{"compound": "a-SiO2 surface with an areal OH density of 4.1 × 10¹⁴ cm⁻²", "system": "reaction O-H* + O-GaCl2* → (O)2GaCl* + HCl (later ligand exchange; following O-H* + GaCl3 → O-GaCl2* + HCl; the grafted Ga is bonded to one O and one OH of the surface), 1.45 nm² cell", "method": "r2SCAN+rVV10", "remark": "not checked against measurements; one patch of a glass that a learned potential made", "ΔE_rxn,sep at the best site found [eV]": 1.80}
{"compound": "the reaction C2H2* → CHC* + H* on Ir(100)", "method": "RPBE//rev-vdW-DF2", "remark": "not checked against measurements", "reaction energy with each species adsorbed separately [eV]": 0.26}
{"compound": "reaction Al(dmap)Cl* → Al(dmap)* + Cl* on Al-terminated NiAl(100)", "system": "dmap: 1-dimethylamino-2-propoxide", "method": "optB88-vdW//rev-vdW-DF2", "remark": "this method puts whole depositions too far uphill", "reaction energy with each species adsorbed separately [eV]": -0.13}
{"compound": "the reaction CCCHCHO* → CHCHCC* + O* on Rh(100)", "method": "optB88-vdW//rev-vdW-DF2", "remark": "not checked against measurements", "reaction energy with each species adsorbed separately [eV]": -0.12}
{"compound": "Si(110), with one H on each top Si atom", "system": "etch step (*Si)Si(OH)3 + H2O(g) + H2O(g) → *SiH + H2O(g) + Si(OH)4(g) (H2O breaking the last Si-Si back bond, with a second H2O as the proton's relay; once the site has reacted with 2 H2O), 1.25 nm² cell", "method": "r2SCAN+rVV10", "remark": "not checked against measurements; may include the relief of strain in an etched pit", "reaction energy ΔEr (free reactants → free products) [eV]": -2.49, "adsorbed product complex energy with respect to the isolated reactants [eV]": -3.24, "energy change on desorption of both gaseous product molecules [eV]": 0.75}
{"compound": "Al(C2H5)Cl* → Al(C2H5)* + Cl* on D0₂₃-ZrAl3(110), Al-terminated", "method": "rev-vdW-DF2", "remark": "this method puts whole depositions too far uphill", "reaction energy with each species adsorbed separately [eV]": -0.06}
{"compound": "reaction Al(Me-amd)Cl2* → Al(Me-amd)Cl* + Cl* on Al/Cu-terminated θ-CuAl2(101)", "system": "Me-amd: N,N'-dimethylacetamidinate", "method": "rev-vdW-DF2", "remark": "this method puts whole depositions too far uphill", "reaction energy with each species adsorbed separately [eV]": 0.08}
{"compound": "*H2O → *OH + *H on CH2CHCHCH2*-precovered Mo(110), 1.8 CH2CHCHCH2* nm⁻²", "system": "1.12 nm² cell", "method": "rev-vdW-DF2", "remark": "not checked against measurements; the layer has a lower arrangement that the search missed", "reaction energy with each species adsorbed separately [eV]": -1.54}
{"compound": "amorphous Si3N4 with 4.3 NH2 and 4.3 NH per nm²", "system": "etch step (*N)2(*NH)SiF + H2O(g) → (*N)2SiF(OH)···*NH2 (H2O adding across the Si-N back bond (to *NH)), at the Si that starts bonded to F at 1.61, N at 1.70, N at 1.78 and N at 1.82 Å, 1.16 nm² cell", "method": "RPBE//r2SCAN+rVV10", "remark": "not checked against measurements; its edge-sharing tetrahedra may be unusually reactive; one patch of a glass that a learned potential made; one site of one small amorphous model; other bonds change too; the surface is metastable, as it has a lower form", "ΔE_rxn from isolated reactants to product [eV]": -2.10}